Computed values

formula, space group, system, functional, result
Sn6SiO8, #216, -, r2SCAN+rVV10, volumetric mass density 5.30 g/cm³; formation energy ΔEcp relative to the most competing phases 67 meV/atom; cohesive energy of the solid 4.94 eV/atom
Ag2CdSnTe2Se2, #42, -, r2SCAN+rVV10, volumetric mass density 5.89 g/cm³; formation energy ΔEcp relative to the most competing phases 49 meV/atom; cohesive energy of the solid 2.98 eV/atom
Ca2Fe2Ge2N, C2/m, "neutral N vacancy, N-rich", DFT-r2SCAN, defect formation energy 2.85 eV
β-FeSe, P4/nmm, -, r2SCAN+rVV10, exfoliation energy 20.12 meV Å⁻²
ordered Bi2Te2.5S0.5, #166, -, rev-vdW-DF2, ΔEf -0.26 eV/atom
GeSbTe3, #160, -, r2SCAN+rVV10, average volume per atom 30.2 Å³ per atom
chalcopyrite LiGaTe2, -, -, DFT-r2SCAN, average volume per atom 30.0 Å³ per atom
MgNi2Sb, P63/mmc, "(10-16) surface, no spin", DFT-r2SCAN, surface energy σ 1.23 J/m2
NbMoB3, #63, -, DFT-r2SCAN, incompressibility 307 GPa
dolerophanite (Cu2O(SO4)), -, -, "r2SCAN, by a search for non-collinear orders", total magnetic moment allowing for noncollinear order 0.00 μB per formula unit
K2UOS3, #62, -, DFT-r2SCAN, volumetric mass density 3.90 g/cm³; formation energy ΔEcp relative to the most competing phases 45 meV/atom; cohesive energy of the solid 4.57 eV/atom
Ag2CdGeTe2S2 (100), #5, -, r2SCAN+rVV10, surface energy σ 0.35 J/m2
PbMg24Ni7O32, #221, -, r2SCAN+U, "maximum local magnetic moment 1.65 μ_B; saturation magnetic polarisation Js 0.04 T; lowest energy among non-FM spin configurations, referenced to FM -117 meV per magnetic atom"
Hg(SCN)2 (001), #12, -, "HSE06, as a correction to r2SCAN+rVV10", IP (HSE06) 6.76 eV; HSE06 electron affinity 3.42 eV
clinopyroxene SrCoGe2O6, -, -, r2SCAN+U, net magnetic moment μ 0.00 Bohr magnetons per atom
TiRh2Be, Fm-3m, -, DFT-r2SCAN, average vacancy-set energy 2.09 eV